TiNiAl₅ (No. 160), Ta incorporated on the Ti sublattice, 1 of 4 replaced
functional: TM
remark: doubtful: it includes the strain energy of another functional's geometry
substitution energy: 0.23 eV

Mg₁₃Ag₂ (No. 2), Li incorporated on the Ag sublattice, 1 of 6 replaced
functional: HSE06
substitution energy: 0.23 eV

Pt₃Au₂ (No. 164), Cu incorporated on the Au sublattice, 1 of 14 replaced
functional: r2SCAN
substitution energy: -0.51 eV

La₃AgO₆ (No. 10), Ra incorporated on the La sublattice (6-fold site), 1 of 12 replaced
functional: HSE06
remark: doubtful: it includes the strain energy of another functional's geometry
substitution energy: 5.97 eV

Mo5Si3 (C2/c), Hf substituting for Mo (15-fold site), 1 in 20
functional: HSE06
substitution energy: -0.72 eV

In₃Ga₃N₅As (No. 8), S incorporated on the N sublattice (site 4 of 5), 1 of 15 replaced
functional: PBEsol
substitution energy: -1.04 eV

AgNCO (No. 11), Br incorporated on the C sublattice, 1 of 8 replaced
functional: r2SCAN+rVV10
substitution energy: 4.61 eV

BiBr (No. 2), Sn incorporated on the Bi sublattice (site 1 of 4), 1 of 16 replaced
functional: HSE06+D3(BJ)
remark: doubtful: it includes the strain energy of another functional's geometry
substitution energy: 0.31 eV

beta-MgMoO₄, W incorporated on the Mo sublattice (site 2 of 2), 1 of 4 replaced
functional: PBEsol
substitution energy: -0.60 eV

Heusler TiCu₂Al, Ga incorporated on the Al sublattice, 1 of 8 replaced
functional: r2SCAN
substitution energy: 0.28 eV

In₃AlAs₂Sb₂ (No. 8), Se incorporated on the Sb sublattice (site 1 of 4), 1 of 8 replaced
functional: r2SCAN
remark: doubtful
substitution energy: -0.35 eV

In₄Al₃P₂As₅ (No. 8), Si incorporated on the As sublattice (site 1 of 5), 1 of 15 replaced
functional: r2SCAN
substitution energy: 2.17 eV

ThPt₄Ge₁₂ (No. 204), Au incorporated on the Pt sublattice, 1 of 8 replaced
functional: OFR2
remark: doubtful: it includes the strain energy of another functional's geometry
substitution energy: 1.03 eV

MgYAu2 (Fm-3m), Ni substituting for Au, 1 in 16
functional: PBEsol
substitution energy: 1.27 eV

TiPt₅P (No. 123), Te incorporated on the P sublattice, 1 of 4 replaced
functional: HSE06
substitution energy: 2.62 eV

Cr₇Se₈ (No. 12), S incorporated on the Se sublattice (site 1 of 3), 1 of 16 replaced
functional: PET-OMat-S (machine-learned potential)
substitution energy: -0.15 eV